Calculated properties

(010)-oriented GaAlAs2 surface in Cm, 10.1 Å film by DFT (PBEsol) → average nearest-neighbor distance 2.447 Å, slab thickness between the outermost nuclei 8.532 Å, shortest interatomic distance 2.425 Å
(010)-oriented GeSiC surface in Imm2, 5.1 Å film by DFT (PBEsol) → average nearest-neighbor distance 2.010 Å, slab thickness between the outermost nuclei 4.545 Å, shortest interatomic distance 1.853 Å
(11-20)-oriented B2AlP2As surface in P3m1, 7.0 Å film by DFT (PBE) → average nearest-neighbor distance 2.019 Å, slab thickness between the outermost nuclei 6.218 Å, shortest interatomic distance 1.906 Å
(11-20)-oriented HgZnO2 surface in P3m1, 3.4 Å film by DFT (PBE) → average nearest-neighbor distance 1.894 Å, slab thickness between the outermost nuclei 1.615 Å, shortest interatomic distance 1.841 Å